{"formula": "orthorhombic Ag3TeSe4", "sg": "Pmn21, orthorhombic", "case": "(110) facet, film 11.0 angstroms in thickness", "xc": "GGA-PBEsol", "valence band maximum below the vacuum level [eV]": 5.19}
{"formula": "orthorhombic Sr2Pb", "sg": "Pnma, orthorhombic", "case": "(001) facet, film 15.1 angstroms in thickness", "xc": "r2SCAN+SOC", "valence band maximum below the vacuum level [eV]": 2.58}
{"formula": "monoclinic Mo2STe3", "sg": "C2/m, monoclinic", "case": "two-dimensional (2D) nanosheet, 4 ML", "xc": "r²SCAN", "valence band maximum below the vacuum level [eV]": 4.47}
{"formula": "monoclinic Ca2CoTeO6", "sg": "P21/c, monoclinic", "case": "(010) facet, film 11.2 angstroms in thickness", "xc": "r²SCAN", "valence band maximum below the vacuum level [eV]": 5.53}
{"formula": "SrCeI4", "sg": "C2/c", "case": "(100) surface, 4.2 Å film", "xc": "r²SCAN", "valence band maximum below the vacuum level [eV]": 3.82}
{"formula": "CdZnS2", "sg": "P-4m2", "case": "(100) surface, 9.8 Å film", "xc": "GGA-PBEsol", "valence band maximum below the vacuum level [eV]": 5.92}
{"formula": "germanium monophosphide (GeP)", "case": "two-dimensional (2D) nanosheet", "xc": "r2SCAN+D3(BJ)-ATM", "valence band maximum below the vacuum level [eV]": 6.01}
{"formula": "Ge2SnF8", "case": "two-dimensional (2D) nanosheet", "xc": "vdW-DF2", "valence band maximum below the vacuum level [eV]": 7.66}